compound & space group & case & theory & remark & electron affinity χ [eV] \\
\hline
WSSe & P3m1, no. 156 & sheet, number of layers: 2 & DFT-r2SCAN & doubtful & 4.68 \\